Crystal & Space group & System & Theory & Density of states N(E) averaged over approximately E_F ± 0.2 eV [states/eV per atom] & ΔE vs. the undeformed cell [meV atom⁻¹] & Mean in-plane stress σ_∥ (positive = tensile) [GPa] \\
\hline
WMo6 & Fmmm & +2.25% biaxial strain in the (001) plane, other dimensions held & GGA-PBEsol & 0.580 & 28.95 & 13.08 \\